Calculated properties

Calculations on B6P5N [P-62m, #189] with GFN1-xTB (tight binding) (remark: doubtful: the cell and its end members may not have kept one structure) yield an energy of mixing from BN and BP in the P63/mmc structure of 138.6 meV/atom.
Calculations on B3PN2 [Cmcm, #63] with r2SCAN (remark: doubtful: it includes the strain energy of another functional's geometry) yield an energy of mixing from BN and BP in the P63/mmc structure of 287.3 meV/atom.